{"formula": "gas-phase ion-pair formation e⁻ + HfCl4(NHMe2) → HfCl4⁻ + HNMe2⁺ + e⁻", "xc": "B2GP-PLYP-D3(BJ)//ωB97X-D3(BJ)", "remark": "not checked against measurements", "thermodynamic threshold (T = 0 K) [eV]": 8.32}
{"formula": "the gas-phase dissociative electron attachment e⁻ + BMe2(StBu) → BMe(StBu)⁻ + CH3", "xc": "PBE0-D3(BJ)//ωB97X-D3(BJ)", "remark": "not checked against measurements", "thermodynamic threshold (T = 0 K) [eV]": 3.71}
{"formula": "the gas-phase dissociative electron attachment e⁻ + B(OiPr)2 → B(OiPr) + OiPr⁻", "xc": "B2GP-PLYP-D3(BJ)//ωB97X-D3(BJ)", "remark": "not checked against measurements", "thermodynamic threshold (T = 0 K) [eV]": 1.99}
{"formula": "gas-phase dissociative ionization e⁻ + InMe2(OtBu) → InMe2 + OtBu⁺ (rearranged) + 2 e⁻", "xc": "B2GP-PLYP-D3(BJ)//ωB97X-D3(BJ)", "remark": "not checked against measurements", "thermodynamic threshold (T = 0 K) [eV]": 9.36}
{"formula": "gas-phase ion-pair formation e⁻ + CH2=CF → CF⁺ + CH2⁻ + e⁻", "case": "parent molecule: 1-fluorovinyl radical", "xc": "B2GP-PLYP-D3(BJ)//ωB97X-D3(BJ)", "remark": "not checked against measurements", "thermodynamic threshold (T = 0 K) [eV]": 13.98}
{"formula": "gas-phase dissociative electron attachment e⁻ + GeF4(NHMe2) → GeF4⁻ + HNMe2", "xc": "PBE0-D3(BJ)//ωB97X-D3(BJ)", "remark": "not checked against measurements", "thermodynamic threshold (T = 0 K) [eV]": -0.54}
{"formula": "dissociative electron ionisation of isolated Au(C₂H₄) (products: Au, C₂H₄⁺, 2 e⁻)", "xc": "ωB97M-V//ωB97X-D3(BJ)", "remark": "not checked against measurements", "thermodynamic threshold (T = 0 K) [eV]": 10.69}
{"formula": "dissociative ionization of gaseous YOCl into YO + Cl⁺ + 2 e⁻ by electron impact", "xc": "B2GP-PLYP-D3(BJ)//ωB97X-D3(BJ)", "remark": "not checked against measurements", "thermodynamic threshold (T = 0 K) [eV]": 17.55}
{"formula": "the gas-phase dissociative ionization e⁻ + MoSF3 → MoSF2⁺ + F + 2 e⁻", "xc": "r²SCAN-D4//ωB97X-D3(BJ)", "remark": "not checked against measurements", "thermodynamic threshold (T = 0 K) [eV]": 13.66}
{"formula": "electron-attachment-induced cleavage of vapor-phase RhCl₂(OH) into neutral RhCl(OH) and the atomic chlorine anion", "xc": "CCSD(T)//ωB97X-D3(BJ)", "remark": "not checked against measurements; some of this molecule's thresholds have a large triples correction; a ground state's spin is unsure", "thermodynamic threshold (T = 0 K) [eV]": -1.12}
{"formula": "electron-attachment-induced fragmentation of vapor-phase NbCl₅(NH₃) into NbCl₄(NH₃)⁻ and neutral Cl", "xc": "PBE0-D3(BJ)//ωB97X-D3(BJ)", "remark": "not checked against measurements", "thermodynamic threshold (T = 0 K) [eV]": 0.72}
{"formula": "gas-phase dissociative ionization e⁻ + MgH(OMe) → Mg(OMe) + H⁺ + 2 e⁻", "xc": "B2GP-PLYP-D3(BJ)//ωB97X-D3(BJ)", "remark": "not checked against measurements", "thermodynamic threshold (T = 0 K) [eV]": 16.44}